Simulation summary

Within sX-LDA, Au3Li2NaC6 [#155] (remark: doubtful: it includes the strain energy of another functional's geometry) is found to have a LiAuC2–NaAuC2 mixing energy (P-6m2 endmembers as reference) of 4.089 meV per atom.